Compound & System & Theory & Remark & Result \\
\hline
chlorine-passivated α-Al$_{2}$O$_{3}$(0001), 5.1 terminal Cl + 5.1 bridging OH per nm² & surface Al atom (bonded to 3 O and Cl, and to O of the adsorbate; 1.8 Å below the adsorbate-free surface's top heavy atom) beside the adsorbed product of the step O-H* + AlMe2(OiPr) → O-AlMe(OiPr)* + CH4, adsorbate coverage of 0.73 per nm² & PBEsol ΔSCF on r²SCAN+rVV10 geometries & its lab check passed, but had no case like this; the product may have lower forms & core-level Al 2p3/2 binding-energy shift (relative to the substrate's own line) 0.39 eV \\
bare (10$\bar{1}$0) face of AlN & Al atom (bonded to 2 C, and to N of the surface) of intact adsorbed AlEt3, adsorbate coverage of 1.08 per nm² & r²SCAN ΔSCF on r²SCAN+rVV10 geometries & its lab check passed, but had no case like this; partly dissociated, with a bond stretched by over 18%; at best metastable, as a reacted form is lower & core-level Al 2p3/2 binding-energy shift (relative to the substrate's own line) 0.63 eV; initial-state part of the Al 2p3/2 shift (relative to the substrate's own line) 0.43 eV; final-state (screening) part of the Al 2p3/2 shift (relative to the substrate's own line) 0.20 eV \\